compound; system; functional; remark; result
uncovered (-111) face of HfO₂ in the monoclinic phase; one impact of a neutral 50 eV Kr atom, incident along the normal, aimed at a point 0.1 Å from the highest Hf atom, on a line that passes 1.69 Å from O at the top and 0.10 Å from Hf 0.9 Å below the top, slab at 0 K, depths below the host's highest atom, negative above it; r2SCAN molecular dynamics; one trajectory, not a mean; "instantaneous separation r between the projectile and its nearest neighbour at 40.2 fs 1.94 Å; instantaneous separation r between the projectile and its nearest neighbour at 55.8 fs 2.65 Å; instantaneous separation r between the projectile and its nearest neighbour at 70.2 fs 3.30 Å; instantaneous separation r between the projectile and its nearest neighbour at 83.5 fs 3.64 Å"
single-silanol α-cristobalite SiO₂(101) (4.9 nm⁻²) dosed with 2.5 nm⁻² HCl; one impact of a neutral 25 eV Ar atom, incident along the normal, aimed at a point 0.1 Å from the highest Si atom, on a line that passes 1.16 Å from H 0.5 Å above the top and 0.81 Å from O 0.1 Å below the top, slab at 0 K, depths below the host's highest atom, negative above it; r2SCAN molecular dynamics; one trajectory, not a mean; "instantaneous separation r between the projectile and its nearest neighbour at 34.6 fs 2.13 Å; instantaneous separation r between the projectile and its nearest neighbour at 44.6 fs 1.97 Å; instantaneous separation r between the projectile and its nearest neighbour at 97.8 fs 3.10 Å; instantaneous separation r between the projectile and its nearest neighbour at 158 fs 3.11 Å; instantaneous separation r between the projectile and its nearest neighbour at 242.2 fs 2.79 Å; instantaneous separation r between the projectile and its nearest neighbour at 305.1 fs 3.65 Å"